First-principles data

* gaseous SiF3(OCH2CF3), name: trifluoro(2,2,2-trifluoroethoxy)silane: r2SCAN-D4//ωB97X-D3(BJ) (remark: not checked against measurements) VIE 11.90 eV, IE_ad 10.97 eV
* low-density non-crystalline InGaZnO₄ (mass density 5.24 g/cm³), Ga atom (bonded to 4 O; 3.09 Å from the defect) at interstitial H (charge +1; as a hydroxyl; nearest metals Ga at 2.4 Å, Zn at 2.7 Å, Zn at 2.9 Å, Zn at 2.9 Å and Ga at 3.1 Å): r2SCAN (remark: such values missed their lab check; a learned potential made the glass) C_Q (e²qQ/h) of ⁷¹Ga -18.5 MHz, EFG asymmetry parameter η 0.31
* bare Co(0001), ordered monolayer of the phosphonic acid C6H7O3P (R-PO(OH)2 → RPO3* + H2, R = phenyl), 4.76 molecules per nm², 2 per cell: BEEF-vdW on rev-vdW-DF2 geometries (remark: this kind of calculation missed its lab check; such changes were mostly too negative) Φ_coated − Φ_uncoated -1.70 eV
* reaction Rh(acac)(CO)2* + O* → Rh(CH3C(O)CHC(CH2)O)(CO)2* + OH* on Rh(111) precovered with 5.1 O per nm², 1.57 nm² cell, acac: acetylacetonate: optB88-vdW//rev-vdW-DF2 (remark: the same calculation in rev-vdW-DF2 missed its lab check on clean surfaces' barriers) activation barrier with respect to the separately adsorbed reactants 1.05 eV
* C54 TiSi2(001) / 7.7 N atoms per nm² / bcc Mo(110) junction, listed from the bottom up, matched at 4:11 surface cells, strained by up to 2%, each crystal's close-packed rows turned from the last one's by 13°, with a the shortest axis and c the longest: r2SCAN + Landauer transport (remark: this method missed its lab check on sharp joins of pure metals; an idealized interface; a lower structure may exist) ASR (area-specific resistance) 1.96 fΩ m², mean electron reflection probability 1 − ⟨T⟩, incident from the bottom TiSi₂ lead 43.6 %, mean reflection coefficient for electrons arriving from the top Mo layer 73.9 %, areal Landauer conductance 0.3003 ×10¹⁵ S/m²
* a-InZnO (In:Zn = 1:3), O atom (bonded to 2 In and 2 Zn; 3.34 Å from the defect) at an O vacancy (charge 0; the missing O was bonded to 3 In and 1 Zn; nearest metals In at 2.0 Å, In at 2.0 Å, In at 2.7 Å, Zn at 2.7 Å and Zn at 2.9 Å): HSE06 on r2SCAN geometries (remark: such values missed their lab check; a learned potential made the glass; it may ionize in a larger cell) oxygen-17 quadrupolar coupling C_Q 3.38 MHz
* amorphous InGaZnO_x (In/Ga/Zn molar ratio 3/1/1), In atom (bonded to 6 O; to 4 O without the defect; 3.91 Å from the defect) at interstitial H (charge -1; as a hydroxyl; nearest metals In at 2.5 Å, In at 2.6 Å, In at 2.7 Å, Zn at 2.8 Å and In at 2.8 Å): r2SCAN (remark: not checked against measurements; a learned potential made the glass; metals trap two of the electrons, and in HSE06 such forms are almost never as stable as charge +1; includes a lasting rearrangement of the glass; without the cell's charged background, about 0.2 eV higher per unit of positive charge; with the core hole its sign may differ) initial-state chemical shift of the In 1s binding energy from its mean in the defect-free film 0.76 eV, initial-state In 1s core-level binding energy shift relative to the same atom in the defect-free structure 0.32 eV
* acid–base equilibrium [Zn(H₂O)₆]²⁺ ⇌ H⁺ + [Zn(OH)(H₂O)₅]⁺ in aqueous medium: DLPNO-CCSD(T)/CBS//B3LYP-D4 plus ωB97M-V/SMD solvation with no outer waters and a literature proton hydration energy (remark: the same calculation in ωB97M-V/SMD missed its lab check; the method's mean absolute error on like measurements is 4.4 log units) acid dissociation exponent at 25 °C 9.3
* decomposition of adsorbed SiHI to adsorbed SiH and adsorbed I on silicon-terminated TiSi(210) (indexed with b < c < a): harmonic transition-state theory on RPBE//rev-vdW-DF2 (remark: the saddle has no imaginary mode on a rigid slab) log₁₀ of the forward rate constant k_f (s⁻¹) at 200 °C 10.2, log₁₀ of the forward rate constant k_f (s⁻¹) at 300 °C 10.6, log₁₀ of the forward rate constant k_f (s⁻¹) at 400 °C 10.9, base-10 logarithm of the per-site reverse rate constant in s⁻¹ at 300 °C and unit coverages 11.8
* 2H-molybdenum diselenide, interstitial N atom: DD-RSH-CAM (remark: a lower state may be missing; this method missed its lab check on levels) zero-phonon line (ZPL) for electron capture at q = 0 0.71 eV, d_FC (electron capture, initial charge state 0) 0.15 eV, mean phonon energy of the q → q − 1 electron-capture transition with q = 0 23 meV, HR factor S, lower limit (e⁻ capture, charge state 0) 6.4, classical nonradiative multiphonon (NMP) barrier for electron capture in charge state 0 0.55 eV, PL band maximum ħω_max for radiative capture of a CBM electron in charge state 0 0.57 eV
* the gas-phase ion-pair formation e⁻ + SnMeEt → SnMe⁺ + C2H5⁻ + e⁻: r2SCAN-D4//ωB97X-D3(BJ) (remark: not checked against measurements) thermochemical threshold E_th(0 K) 9.25 eV
* (010) surface of fluorinated β-Ga₂O₃, 11.6 F atoms/nm², reaction Ga(acac)2* + F* + Hacac(g) → Ga(acac)3* + HF(g) at a top Ga atom (originally bonded to 3 F and 2 O), 1.37 nm² cell: rev-vdW-DF2//r2SCAN+rVV10 (remark: not checked against measurements; a state may be metastable; crowded by its periodic images; the surface is metastable, as it has a lower form) reaction energy for uptake of the ligand 0.74 eV
* C14 CaMg₂, r2SCAN structure: HSE06 ρ₀λ product along a (constant mean free path approximation) 17.4 ×10⁻¹⁶ Ω m², product of bulk resistivity and electron mean free path for current along c, with constant mean free path 15.7 ×10⁻¹⁶ Ω m², ρλ product (constant mean free path, from the direction-averaged conductivity) 16.8 ×10⁻¹⁶ Ω m²
* zero-bias (short-circuit) capacitor with Mo(110) contacts on both faces of a P42/nmc Hf₀.₅Zr₀.₅O₂(100) layer, 8 cation planes thick, ordered alloy, clamped to the polar phase's lattice, pseudocubic indices, fourfold axis in the plane along the polar phase's long axis, bcc Mo strained to fit the film, abrupt single-domain model: HSE06 band edges on the r2SCAN+rVV10 line-up (remark: this method missed its lab check) electron barrier height averaged over both interfaces 1.60 eV, mean VBO of the two electrode interfaces (E_F − E_V) 4.35 eV
* trigonal divanadium nitride [P-31m], interstitial W diffusion: PBEsol on r2SCAN geometries (remark: not checked against measurements; a lower path may be missing) migration energy in the (001) plane 1.95 eV, transition-state solution energy of W, highest saddle, vs. elemental bulk W 8.33 eV, migration barrier for purely interstitial diffusion, without occupying a host lattice site 2.37 eV
* native oxide of tungsten, modeled as amorphous WO₃ with 4.1 OH per nm², reaction Ru(tmm)(CO)3 → Ru(tmm)(CO)2* + CO (Ru(tmm)(CO)3 = tricarbonyl(trimethylenemethane)ruthenium) at a full inhibitor layer of (dimethylamino)trimethylsilane (bound by SiMe3(NMe2) + H* → SiC3H9* + C2H7N; 2.7 per nm²), less one molecule per cell,, 1.46 nm² cell: rev-vdW-DF2//r2SCAN+rVV10 (remark: not checked against measurements; an unconfirmed saddle; one patch of a glass that a learned potential made) transition-state energy relative to the separated reactants 1.09 eV, activation energy from the adsorbed state 1.73 eV, TS energy on the inhibited surface relative to that on the uninhibited surface, each at its best site 0.03 eV
* one extra H2O molecule (intact or dissociated into two OH groups) in amorphous In-Ga-Zn-O (In:Ga:Zn = 1:2:1), at a site beside a void where it rests at charge 0 as two hydroxyls, with O bonded to In at 2.12 Å, In at 2.13 Å, and O bonded to Ga at 1.92 Å, Ga at 1.99 Å: HSE06 (remark: a learned potential made the glass; not checked against measurements, and a related check on crystals missed; one site in one model; includes a lasting rearrangement of the glass) energy change on splitting the molecule into two hydroxyl groups -0.56 eV
* corundum (aluminum oxide), interstitial Mo atom: DD-RSH-CAM (remark: a lower state may be missing; less sure for a partly filled d or f shell; the host's gap may be too wide; this method missed its lab check) charge-state transition level (2−/4−) referenced to the VBM 9.33 eV, charge-state transition level (2−/4−) under the CBM 0.65 eV
* two-atom system of uncharged Fe and Ba in free space, lowest electronic state found, relative to the separate atoms: scalar-relativistic LDA (remark: not checked against measurements) interatomic potential energy U(r) at r = 0.7 Å 660.4 eV, interatomic potential energy U(r) at r = 0.8 Å 395.6 eV, interatomic potential energy U(r) at r = 0.9 Å 234.8 eV, interatomic potential energy U(r) at r = 1 Å 139.9 eV, interatomic potential energy U(r) at r = 1.1 Å 84.25 eV, interatomic potential energy U(r) at r = 1.2 Å 50.76 eV
* fcc Ir [Fm-3m], r2SCAN structure: r2SCAN + spin-orbit coupling ρ₀ × λ, isotropic constant electron mean free path 3.94 ×10⁻¹⁶ Ω m²
* an isolated pair of neutral Cr and Rh atoms, lowest electronic state found, the interaction energy over the bare nuclei's repulsion: scalar-relativistic r2SCAN (remark: not checked against measurements) screening function φ(1.2 Å) 0.00278, screening function φ(1.3 Å) 0.00169, screening function φ(1.4 Å) 0.000968, screening function φ(1.5 Å) 0.000510, screening function φ(1.6 Å) 0.000205, screening function φ(1.8 Å) -0.000110
* gaseous SiCpF2, name: (cyclopentadienyl)difluorosilicon: CCSD(T)//ωB97X-D3(BJ) (remark: not checked against measurements) VIE 8.82 eV, adiabatic ionization potential with rearrangement of the cation 6.70 eV, vertical electron affinity 1.27 eV, EA_ad (rearranged anion structure) 2.22 eV, vertical photodetachment energy of the anion in its rearranged form 3.07 eV
* F/Si(100)-(2×1) (1 ML, one F per dimer atom), O atom (in C7H5CoO2; bonded to C, and to Si of the surface) of reacted CoCp(CO)2 (inserted into a surface Si-Si bond), coverage 0.85 per nm²: HSE06 ΔSCF on r2SCAN+rVV10 geometries (remark: not checked against measurements; other products may be lower) core-level O 1s binding-energy shift (relative to O bonded to C in gaseous CoCp(CO)2) -1.06 eV
* the gas-phase reaction InMe2(OtBu) → InMe2 + OtBu: a collision-limit estimate on ωB97M-V//PBE0-D3(BJ) (remark: not checked against measurements) upper limit of log10 k∞ (k∞ in s⁻¹) at 200 °C -17.9, upper limit of log10 k∞ (k∞ in s⁻¹) at 300 °C -11.4, upper limit of log10 k∞ (k∞ in s⁻¹) at 400 °C -6.8
* surface reaction cyclo[CCHCHCCHCH](a) → CHCHCCHCHC(a) on the W(110) facet: optB88-vdW//rev-vdW-DF2 (remark: the same calculation in rev-vdW-DF2 missed its lab check) forward barrier E_a,fwd, referenced to the adsorbed reactant 0.77 eV
* electron-impact ion-pair formation from gas-phase Cr(PF₃)₂ yielding Cr(PF₃)⁺ and PF₃⁻: B2GP-PLYP-D3(BJ)//ωB97X-D3(BJ) (remark: not checked against measurements; spin-contaminated) thermochemical threshold E_th(0 K) 6.52 eV
* Pca21-phase Hf₀.₅Zr₀.₅O₂ doped with 6.25% Y and 3.12% Ce (cation-site basis) and containing 1.56% compensating O vacancies (O-site basis), stress-free, one quasi-random Zr15Hf14Y2CeO63 cell: r2SCAN+rVV10 (remark: not checked against measurements) K_VRH 212 GPa, Hill shear modulus, G_H 103 GPa
* gallium(III) nitride, Cd-vacancy pair (Cd_Ga–V_N), net spin 1 μB at charge +1 and 0 μB at charge 0: DD-r2SCAN (remark: one charge is never the lowest (negative U); such values missed their lab check) vertical emission energy for radiative electron capture at charge state +1 1.97 eV, vertical photoionization energy for electron emission from charge state 0 3.57 eV, E_em^vert (h⁺ capture, initial q = 0) 0.12 eV, vertical excitation energy from the VBM to the defect level, initial charge state +1 1.72 eV
* gaseous Al(N(CH3)2)2F, 10 Pa in 100 Pa of N2: unimolecular rate theory on r2SCAN-D4//PBE0-D3(BJ) (remark: the same calculation in ωB97M-V missed its lab check on main-group rates) log10(k_tot/s⁻¹) for one-step unimolecular decomposition at 100 °C -8.7, log10(k_tot/s⁻¹) for one-step unimolecular decomposition at 200 °C -4.0, log10(k_tot/s⁻¹) for one-step unimolecular decomposition at 300 °C -0.9, log10(k_tot/s⁻¹) for one-step unimolecular decomposition at 400 °C 1.3, temperature needed for one-step unimolecular decomposition at a total rate of 0.01 s⁻¹ 260 °C
* the gas-phase dissociative ionization e⁻ + CoHCl → CoCl + H⁺ + 2 e⁻: r2SCAN-D4//ωB97X-D3(BJ) (remark: not checked against measurements) thermochemical threshold E_th(0 K) 16.23 eV
* reaction Al(C₂H₅)₃* + TiI₄* → Al(C₂H₅)₃I* + TiI₃* on the Al-terminated Al₃Ti(110) surface: harmonic transition-state theory on optB88-vdW//rev-vdW-DF2 (remark: the same calculation in rev-vdW-DF2 missed its lab check on barriers; only an estimate, as no saddle converged; a reactant or product has no intact minimum) base-10 logarithm of the per-site reverse rate constant in s⁻¹ at 300 °C and unit coverages 9.0
* quartz (silicon dioxide) [P3₂21], interstitial Na atom, charge 0, spin 1/2, about C1 symmetry, nucleus: Na with 6 O at 2.18 to 2.42 Å, part of the defect, 2.71 Å from the atom with the most spin: HSE06 (remark: this charge is never the stable one; the isotropic part lacks core polarization) A(²³Na) principal component of smallest magnitude 6.89 MHz, intermediate-magnitude principal value of the ²³Na hyperfine tensor 6.98 MHz, largest-magnitude principal value of the ²³Na hyperfine tensor 8.31 MHz